Formula	Symmetry	Case	Functional	Remark	Result
ordered Na₀.₁₂₅Li₀.₈₇₅O	Imm2	-	PBEsol	doubtful	electron band mass 1.73 m0
HfSnGe2O8	Cmmm	(100) surface, 9.7 Å film	r2SCAN	-	calculated band gap 1.4 eV
Nb₃Fe₇CoAl	P3m1	neutral cobalt-on-iron antisite (Co_Fe) (next to 6 Fe), 36 atoms/cell	HSE06	not the ground state	DOS near E_F (about ±0.4 eV) 0.431 states/eV per atom; near-E_F spin polarization 24.72 %; net spin magnetization integrated over the cell 54.42 Bohr magnetons; highest spin magnetic moment among all atomic sites 3.075 Bohr magnetons
AsP	P3m1	sheet, 2 layers	HISS	doubtful: this k-mesh is coarse for a metal	VBM depth below vacuum 6.5 eV
K₂CdSbH(010) slab	P2₁/m	7.2 Å thick film	BLYP+D3	-	electron affinity (EA) 1.2 eV
B2 VTc(110) slab	-	6.3 Å thick film	r2SCAN	-	DOS near E_F (about ±0.2 eV) 0.827 states/eV per atom
V3GaC	Cmcm	-	MACE-MPA-0 (machine-learned potential)	-	lowest zone-centre optic mode frequency (negative when imaginary) 107.9 1/cm
ordered LuSe₀.₇₅S₀.₂₅	Pm3̄m	neutral lutetium vacancy defect (v_Lu) (next to 6 Se), 32 atoms/cell	BEEF-vdW	-	DOS near E_F (about ±0.4 eV) 0.433 states/eV per atom
columbite TiO₂	-	substitutional lutetium impurity at the titanium site (Lu_Ti), substitution level 1/16	PBEsol	doubtful	ΔE_sub 1.7 eV
LaTi₂Zn₉	C2/m	neutral titanium vacancy defect (v_Ti), 36 atoms/cell	WC	-	DOS near E_F (about ±0.4 eV) 0.544 states/eV per atom; near-E_F spin polarization -3.45 %; net spin magnetization integrated over the cell 5.791 Bohr magnetons; highest spin magnetic moment among all atomic sites 1.067 Bohr magnetons
MgTiPt₆	P4/mmm	substitutional tungsten impurity at the titanium site (W_Ti), substitution level 1/4	SOGGA	-	ΔE_sub 2.2 eV
At	Cmce	two-dimensional (2D) nanosheet, thickness of 3 layers	PET-MAD-S 1.6+D3(BJ) (machine-learned potential)	-	energy of cleavage 0.3 J/m^2